{"formula": "Sn diffusion in bulk fcc Ir", "xc": "RPBE", "remark": "the same calculation in r2SCAN missed its lab check", "migration energy of the Sn–vacancy pair on Ir sites [eV]": 2.50}